{"compound": "TaN-capped bcc Mo(110), thin cap generated by melt-quench", "system": "layer with 45 atoms nm⁻², mean of 2 structures, cell cross-section 112 Å²", "method": "r²SCAN + Boltzmann transport", "remark": "this method missed its lab check; a learned potential made the layer", "diffuseness 1 - p of electron scattering (share of drift momentum lost, 0 if specular)": 0.745, "added resistivity times thickness per surface of a thick film (averaged over current directions) [μΩ cm nm]": 7.85, "added resistivity times thickness per surface of a thick film (current along [001]) [μΩ cm nm]": 9.06, "added resistivity times thickness per surface of a thick film (current along [1-10]) [μΩ cm nm]": 6.63}
{"compound": "sapphire (alumina)", "system": "interstitial Ta atom (Ta_{i}), charge +3, atom: Ta with 6 O at 1.90 to 2.31 Å, part of the defect", "method": "HSE06 ΔSCF on r²SCAN geometries", "remark": "such values missed their lab check, which had only other elements; the frozen core may make Ta's shifts 10 to 20% too large", "core-level Ta 4f binding-energy shift (relative to Ta on Al's site at charge +2) [eV]": -2.62}
{"compound": "reduced-density amorphous InGaZnO4 (ρ = 5.24 g cm⁻³)", "system": "Ga atom (bonded to 4 O; 3.99 Å from the defect) at an O vacancy (charge 0; the missing O was bonded to 1 In, 1 Ga and 1 Zn; nearest metals Ga at 1.5 Å, In at 1.9 Å, Zn at 3.0 Å, Zn at 3.4 Å and Zn at 3.7 Å)", "method": "r2SCAN", "remark": "not checked against measurements; a learned potential made the glass; with the core hole its sign may differ", "initial-state Ga 1s binding-energy shift (relative to its element's mean in the defect-free film) [eV]": -0.07, "initial-state Ga 1s binding-energy shift (relative to the same atom without the defect) [eV]": -0.07}
{"compound": "Ru(0001) (clean surface)", "system": "ordered monolayer of the thiol C8H18S (R-SH → RS* + ½ H2, R = octyl), 5.29 molecules/nm², 1 per cell", "method": "rev-vdW-DF2", "number of gauche bonds in the tails [per cell]": 0, "mean number of bonds to the surface [per molecule]": 3, "mean bond length from the molecule's S to the surface's Ru [Å]": 2.34}
{"compound": "the gas-phase ion-pair formation e⁻ + ZnMe(NMe2) → ZnMe⁺ + NMe2⁻ + e⁻", "method": "r²SCAN-D4//ωB97X-D3(BJ)", "remark": "not checked against measurements", "thermochemical threshold energy at 0 K [eV]": 9.79}
{"compound": "HZO", "space_group": "Pc, no. 7", "system": "O self-interstitial (O_{i}), polar orthorhombic phase, Hf and Zr in alternate (001) planes, charge -1, spin 1/2, about C1 symmetry, nucleus: Zr with 8 O at 2.07 to 2.51 Å, 2.11 Å from the atom with the most spin", "method": "DD-PBE0 on HSE06 geometries", "remark": "this charge is never the stable one", "quadrupole coupling eQVzz/h of ⁹¹Zr [MHz]": -41.9, "net spin on the atom (in its Voronoi cell) [electrons]": -0.014}
{"compound": "amorphous indium gallium oxide with an atomic In:Ga ratio of 1:1", "system": "In atom (neighbours O at 2.04, 2.07, 2.09 and 2.10 Å; nearest metal Ga at 3.17 Å; 2.56 Å from the defect) at an O vacancy (charge +1; the missing O was bonded to 3 In and 1 Ga; nearest metals In at 1.9 Å, In at 2.1 Å, Ga at 2.4 Å, In at 2.6 Å and In at 3.8 Å)", "method": "LAK on r²SCAN geometries", "remark": "not checked against measurements; a learned potential made the glass; the isotropic part lacks core polarization; this form is never the stable one in HSE06", "isotropic ¹¹⁵In hyperfine coupling [MHz]": 47.0, "principal ¹¹⁵In hyperfine value (smallest in size) [MHz]": 43.0, "principal ¹¹⁵In hyperfine value (middle in size) [MHz]": 43.0, "principal ¹¹⁵In hyperfine value (largest in size) [MHz]": 56.0}
{"compound": "wz-GaN with a cation-site Lu concentration of 8.33%", "system": "(0001) growth plane, +2% biaxial strain, disorder represented by a single quasi-random Ga44Lu4N48 supercell", "method": "r²SCAN+rVV10", "remark": "not checked against measurements", "longitudinal sound speed along c at open circuit [km/s]": 7.11}
{"compound": "zincblende SiGe", "space_group": "F-43m, no. 216", "system": "vacancy–B defect pair (V_{Si}–B_{Si}), an ordered alloy, charge 0, spin 1/2, about Cs symmetry, nucleus: Si with 4 Ge at 2.40 to 2.41 Å, 6.11 Å from the atom with the most spin, mean of 2 alike", "method": "DD-PBE0 on HSE06 geometries", "net spin on the atom (in its Voronoi cell) [electrons]": 0.019}
{"compound": "aluminum", "space_group": "Fm-3m, no. 225", "system": "loosely packed step along the [11-2] direction on the (111) facet, obtained from the unreconstructed stepped (465) surface with single-layer steps and 14.2 Å terraces", "method": "RPBE on rescaled PBEsol geometries", "remark": "the same calculation in r2SCAN+rVV10 missed its lab check", "step formation energy per period [meV]": 379, "step formation energy per length [meV/Å]": 76.2}
{"compound": "gas-phase reaction SiMe3(NHSiMe3) + H2O → SiMe2(NHSiMe3)(OH) + CH4", "method": "transition-state theory on r²SCAN-D4//PBE0-D3(BJ)", "remark": "not checked against measurements; the barrier from the reactants' complex may be much higher", "log10 of the rate per molecule in s⁻¹ under 100 Pa of the co-reactant (200 °C)": -16.8, "log10 of the rate per molecule in s⁻¹ under 100 Pa of the co-reactant (300 °C)": -13.6, "log10 of the rate per molecule in s⁻¹ under 100 Pa of the co-reactant (400 °C)": -11.4}
{"compound": "intralayer interstitial O in free-standing monolayer MoSe2 (2H phase)", "method": "r²SCAN+rVV10+SOC", "remark": "such values missed their lab check", "transition level above valence band (+1/0) [eV]": -0.34, "transition level below conduction band (+1/0) [eV]": 1.81, "transition level relative to the vacuum level (+1/0) [eV]": -5.82, "transition level above valence band (0/-1) [eV]": 1.74, "transition level below conduction band (0/-1) [eV]": -0.28, "transition level relative to the vacuum level (0/-1) [eV]": -3.74}